Computed values

We ran HISS on interstitial Cl near the interface of amorphous HfO2 on amorphous InGaZn4O7 (3.2 Å into the amorphous InGaZn4O7 from interface 2, bonded to 3 Hf + 1 In + 1 Zn at charge +3, bonded to 2 Zn at charge -1) (remark: one site in one model; the glass itself may hold the carrier; includes a wider rearrangement of the stack; involves a charge at which the stack's own anions bond to each other; not converged with the cell's size; its depth differs with its charge; the same calculation in HSE06 missed its lab check) and found that its transition level above valence band of amorphous InGaZn4O7 (+3/+2) is 0.89 eV.
We ran DFT-HSE06 on substitutional N on an O site near the amorphous Al2O3/amorphous InGaZn4O7 interface (interface 1, depth 1.0 Å into a-InGaZn4O7, CN(Al) = 1, CN(Ga) = 2, CN(Zn) = 1) (remark: one site in one model; a metastable level; includes a wider rearrangement of the stack; this method missed its lab check) and found that its transition level above valence band of amorphous InGaZn4O7 (+2/0) is 1.38 eV, its transition level above valence band of amorphous InGaZn4O7 (+1/0) is 1.23 eV, its transition level below conduction band of amorphous InGaZn4O7 (+1/0) is 1.25 eV, its transition level above valence band of amorphous Al2O3 (+1/0) is 1.05 eV and its transition level below conduction band of amorphous Al2O3 (+1/0) is 4.39 eV.